First-principles data

According to RPBE on rescaled r2SCAN geometries, cleavage fracture along a (0001) sheet of H_i defects in Ru [#194] (1 H per 2 primitive in-plane unit cells (planar density 7.9 × 10¹⁴ cm⁻²), electrically neutral cell, fracture plane between layers initially 2.13 Å apart) (remark: not checked against measurements) has a W_sep(with H) − W_sep(pure) per H atom for rigid cleavage of -0.92 eV, an ideal cleavage strength (rigid separation, estimated at the opening where the r2SCAN stress peaks) of 30.2 GPa and a peak traction change Δσ_max/σ_max,0 relative to the pure crystal (estimated at the r²SCAN peak opening) of -13.5 %.